titanium indium oxide Ti₉In₃O₂ (C2/m), (100) slab; DFT (r2SCAN); γ_surf: 1.70 J/m^2
(101̄0)-oriented ordered W₀.₈₇₅Mo₀.₁₂₅ surface (R3̄m); DFT (r2SCAN); γ_surf: 3.65 J/m^2
hafnium zirconium germanide Hf₂ZrGe₂ (P4/mbm), (310) slab; DFT (r2SCAN); γ_surf: 1.98 J/m^2
(101̄1)-oriented TaCu₃Se₃S surface (R3m); DFT (r2SCAN) (remark: may be polar); γ_surf: 0.65 J/m^2
potassium uranium fluoride K₂UF₆ (P6̄2m), (101̄1) slab; r²SCAN+rVV10; γ_surf: 0.54 J/m^2
silver indium aluminum selenide AgIn₄AlSe₈ (P2), (010) slab; r²SCAN+rVV10; γ_surf: 0.31 J/m^2
TiNi27Si26 (Pm-3m), (111) surface, no spin; DFT (r2SCAN) (remark: perhaps lowered by a distortion); γ_surf: 0.76 J/m^2
erbium copper antimonide Er₃Cu₃Sb₄ (I4̄3d), (411) slab; DFT (r2SCAN); γ_surf: 1.09 J/m^2